DFT-r2SCAN predicts that monoclinic TbNi2B2 in C2/c has a minimum B–B interatomic distance of 1.76 angstrom, a NN Ni–B separation of 2.01 angstrom and a NN Tb–B separation of 2.70 angstrom. DFT-r2SCAN predicts that orthorhombic Nb13Ru3 in Amm2 has a NN Nb–Ru separation of 2.69 angstrom.